Simulation summary

* Cu1 Ir1 Mg3 Pd1 Y3 (P-6): r²SCAN atomic volume 21 Å³ per atom
* FeOSe (P21/c): HSE06 calculated electronic band gap 1.2 eV